DFT results

Calculations on an In atom (bonded to 5 O; 2.61 Å from the defect) at interstitial H (charge +1; as a hydroxyl; nearest metals Zn at 2.2 Å, Ga at 2.3 Å, In at 2.4 Å, In at 2.6 Å and Zn at 2.7 Å) in glassy InGaZnO4 with r2SCAN (remark: not checked against measurements; a learned potential made the glass; without the cell's charged background, about 0.2 eV higher per unit of positive charge; with the core hole its sign may differ) yield an initial-state indium 1s core-electron binding energy minus its mean value in the film without defects of 0.28 eV and an initial-state In 1s core-level binding energy shift relative to the same atom in the defect-free structure of 0.17 eV.